DFT results

Q: What does harmonic transition-state theory on rev-vdW-DF2 give for CH3C(O)2CHC(CH3)O* dissociation to acac* and O* on Ni(111) (acac: acetylacetonate) (remark: this method missed its lab check on barriers)?
A: The log10(k1/s⁻¹), forward step, T = 200 °C is 12.4, the log10(k1/s⁻¹), forward step, T = 300 °C is 12.5, the log10(k1/s⁻¹), forward step, T = 400 °C is 12.6 and the log10 of the reverse rate coefficient in s⁻¹ per surface site at 300 °C, for unit coverages of the reacting species is 3.0.